First-principles data

Compound & Symmetry & Theory & Remark & Volume [Å3/atom] \\
\hline
Mn4CoTe6 & R-3 & HSE06 & doubtful & 25.3 \\
In4PAsSb2 & P3m1 & MACE-MPA-0 (machine-learned potential) & - & 32.0 \\